DFT results

Formula, Space group, Case, measured, Theory, Remark, Result
orthorhombic Ca2 Pd2 Zn1, "Immm, orthorhombic", -, -, r²SCAN, -, maximum distance from Ca to its first-shell neighbors 3.678 angstrom
A15 Mo3Ge, Pm-3n, -, formation enthalpy -21 kJ/mol, vdW-DF, -, E_form -0.02 eV/atom
Mg3Y3RhCuZn, P-62c, +2.25% shear strain between [1-100] and [11-20], -, optB88-vdW, -, density of electronic states g(E) within roughly 0.4 eV on either side of the Fermi level 0.727 states/eV per atom
Li2O8IBr, I-4m2, -, -, r²SCAN, doubtful, hole effective mass (harmonic mean over directions) 3.805 m_0
InGa3Tl4Se8, P3m1, "+1% biaxial strain in the (0001) plane, other dimensions held", -, HSE06+D3(BJ), -, calculated lowest direct bandgap 0.366 eV
Sr2Pd4As3Pb, P-4m2, "-2.25% biaxial strain in the (110) plane, other dimensions held", -, r²SCAN, doubtful, strain-induced change in total energy 14.55 meV/atom
Ti4C3Pb, R-3m, -, -, PET-OMAD-S (machine-learned potential), -, bulk modulus B0 158 GPa
monoclinic Mg1 O4 Sr1, "C2, monoclinic", -, -, HSE06, -, shortest O–neighbor distance in the first coordination shell 1.475 angstrom; maximum distance from O to its first-shell neighbors 1.475 angstrom
monoclinic C8H18N2Te4, "C2/m, monoclinic", -, -, LDA, -, me* 1.20 m_0
tetragonal ordered Hf0.8Zr0.2Ir, "P4/mmm, tetragonal", in the Hf4ZrCo5 lattice, -, PBEsol, doubtful, density of electronic states g(E) within roughly 0.2 eV on either side of the Fermi level 0.793 states/eV per atom
orthorhombic Br3 Cd1 In1, "Pnma, orthorhombic", -, -, r²SCAN, -, mean atomic volume 30.9 Å³ per atom
6R-tantalum diselenide, "R3m, rhombohedral", uniaxial strain ∥ [11-20]: -1%, -, rVV10, -, density of electronic states g(E) within roughly 0.2 eV on either side of the Fermi level 0.663 states/eV per atom; strain-induced change in total energy 0.899 meV/atom; applied uniaxial stress (σ > 0 for tension) -1.251 GPa
MgHfSi2O7, C2, -, -, HSE06, -, calculated electronic band gap 6.76 eV
PuCoC2, Amm2, +0.75% biaxial strain in the (001) plane, -, CHGNet 0.3.0 (machine-learned potential), -, strain-induced change in total energy 0.606 meV/atom; ⟨σ∥⟩ (tension positive) 1.197 GPa
hexagonal manganese monogermanide, "P6/mmm, hexagonal", magnetic moments reversed on every other (0001) plane, -, r²SCAN, -, mean atomic volume 15.2 Å³ per atom
hexagonal H1 I2 Lu1, "P63/mmc, hexagonal", -, -, ωB97X, -, calculated lowest direct bandgap 8.586 eV
orthorhombic ordered Sr0.75Ca0.25O, "Cmmm, orthorhombic", -, -, PBEsol, -, mean atomic volume 16.1 Å³ per atom
brownmillerite-type dicalcium aluminate, -, under an applied pressure of 8 GPa, -, rigid-ion Morse (force field), -, mean atomic volume 10.7 Å³ per atom
ZnHfO3, R3c, -, -, PET-OMat-S (machine-learned potential), -, mean atomic volume 11.9 Å³ per atom
trigonal Al1 Sc1 Si2, "P-3m1, trigonal", -, -, HSE06, -, mean atomic volume 17.7 Å³ per atom
monoclinic C1 Cu1 N1 O1, "P21/m, monoclinic", -, -, rev-vdW-DF2, -, mean atomic volume 13.7 Å³ per atom
GaBP2, P3m1, "+1.6% biaxial strain in the (11-20) plane, other dimensions held", -, LDA, -, calculated electronic band gap 0.00 eV
rhombohedral Pb4 S1 Se2 Te1, "R3m, rhombohedral", "R3m-ordered, unlike-pair fraction 10%", -, r²SCAN, -, E_form -0.63 eV/atom
Au5PbGe, P4/mmm, -, -, HSE06, -, lowest q = 0 optical phonon frequency ν_opt (minus sign if imaginary) 20.52 cm⁻¹